Simulation summary

PET-OMAD-S (machine-learned potential) gives ordered Sn0.125Ge0.125Si0.75 in P-42m (ε_biax = +2.4% in the (001) plane, all other strains zero) a min. optical phonon freq. at Γ (imag. as negative) of 81.91 cm⁻¹.

PET-OMat-S (machine-learned potential) gives Hf3Si2 in P4/mbm (under biaxial strain of +0.5% in the (001) plane) a min. optical phonon freq. at Γ (imag. as negative) of 98.07 cm⁻¹.

rVV10 predicts that TiPtTe3S in P3m1 has a min. optical phonon freq. at Γ (imag. as negative) of 28.77 cm⁻¹.

MACE-MPA-0 (machine-learned potential) predicts that In2CO in I-42d has a min. optical phonon freq. at Γ (imag. as negative) of 88.31 cm⁻¹.